Calculated properties

cubic Be3ZnSe4 (P-43m, cubic), at 8 GPa | GGA-PBEsol (remark: without LO-TO splitting) | highest-frequency Γ mode without LO–TO splitting: 612 cm-1
trigonal MgCdSSe (P3m1, trigonal), -1.5% biaxial strain in the (0001) plane | GGA-PBEsol (remark: without LO-TO splitting) | highest-frequency Γ mode without LO–TO splitting: 323 cm-1
tetragonal Na2YbCl4 (I4/mmm, tetragonal) | r²SCAN (remark: without LO-TO splitting) | highest-frequency Γ mode without LO–TO splitting: 274 cm-1
tetragonal LaAgSi (I41md, tetragonal), +2.4% biaxial strain in the (001) plane | PET-MAD-S 1.6 (machine-learned potential) (remark: without LO-TO splitting) | highest-frequency Γ mode without LO–TO splitting: 288 cm-1